Computed values

α-cristobalite SiO2(101) with 4.9 single silanols per nm², band of the Mo-O stretch of O bonded to Mo (one mode per cell) at the reacting site before the step O-MoOCl3* + H2O → O-MoOCl2(OH)* + HCl (earlier: MoOCl4 binds at O-H and loses Cl as HCl), 1.6 nm² cell by rev-vdW-DF2 (remark: not checked against measurements) → IIR per cell (E ⊥ surface) 9.3 km/mol